| Compound | Method | Remark | Barrier height from the adsorbed reactant to the transition state [eV] |
|---|---|---|---|
| bond scission of adsorbed CH3CO that gives CH3C* and O* on ruthenium (10-11) | optB88-vdW//rev-vdW-DF2 | the same calculation in rev-vdW-DF2 missed its lab check | 0.52 |
| reaction MoH(Cp)* → MoH* + (Cp)* on Mo(321) | rev-vdW-DF2 | this method missed its lab check; only an estimate, as no saddle converged | 1.36 |